Simulation summary

According to GGA-PBEsol, Au3CuSn4 in P2/m (-3% uniaxial strain along [001]) has a DOS within ~0.2 eV of E<sub>F</sub> of 0.319 states/eV per atom, an E<sub>strained</sub> − E<sub>unstrained</sub> of 3.891 meV per atom and a uniaxial normal stress (compression negative) of -2.118 GPa.

According to EAM (force field), rhombohedral Al1 Co1 Ni2 in R3m (remark: doubtful: it relaxed to a cell whose proportions differ from the given one's by over 8%) has a wavenumber of the lowest-lying optical phonon at the Brillouin zone centre (negative if imaginary) of 85.49 cm-1.